Calculated properties

formula; space group; case; theory; remark; defect formation energy [eV]
CaLaPd₂As₂; P3̄m1, trigonal; neutral V_Ca, 24-atom cell, from the pure elements; PET-OMAD-S (machine-learned potential); -; 4.18
TiNb₅Mo₆; Immm, orthorhombic; neutral V_Mo (next to 6 Nb and 2 Ti), 24-atom cell, from the pure elements; PET-OMAD-S (machine-learned potential); -; 2.50
Rb₂TcCl₆ (rubidium hexachlorotechnetate); Fm3̄m, cubic; neutral V_Tc, 36-atom cell, from the pure elements; r2SCAN+SOC; -; 6.03
TiMnGaC; P6̄m2, hexagonal; neutral V_C, 32-atom cell, from the pure elements; PBEsol; -; 2.22
La2Zn4Ga3Sn; P-4m2; neutral Zn interstitial, 30-atom cell, from the pure elements; HSE06; doubtful: it includes the strain energy of another functional's geometry; 2.44
CaLaCuTe₃; Cmcm, orthorhombic; neutral V_Ca, 36-atom cell, from the pure elements; r2SCAN+SOC; doubtful: it includes the strain energy of another functional's geometry; 4.42
ordered TiPdAuIn₀.₅Al₀.₅; P4̄m2, tetragonal; neutral Au_In, 32-atom cell, from the pure elements; PBEsol; -; 0.22
BaO₂F; R3m, rhombohedral; neutral V_F, 32-atom cell, from the pure elements; SevenNet-0 (machine-learned potential); -; 2.33
WMo14Al; P4/mmm; neutral Mo vacancy (site 2 of 5), 32-atom cell, from the pure elements; r2SCAN+SOC; -; 3.55
SrZnSbF; P4/nmm; neutral Sb vacancy, 32-atom cell, from the pure elements; vdW-DF3-opt1; doubtful: it includes the strain energy of another functional's geometry; 1.86
Sn5Ge9Si2; Cm; neutral Sn vacancy (site 2 of 5), 48-atom cell, from the pure elements; LDA; doubtful: it includes the strain energy of another functional's geometry; 0.98
Sn₅Ge₃Si₄; P1, triclinic; neutral V_Si (next to 2 Ge, 1 Si and 1 Sn), 24-atom cell, from the pure elements; MACE-MPA-0 (machine-learned potential); -; 0.63